Calculated properties

Task: estimate the GGA-PBEsol result for a two-dimensional structure of tin(II) telluride (SnTe).
Answer: electron effective mass 0.09 electron masses

Q: What does GW (G0W0 from LDA) give for HgCdBr2I2 in Pmm2?
A: The calculated smallest direct gap is 2.517 eV.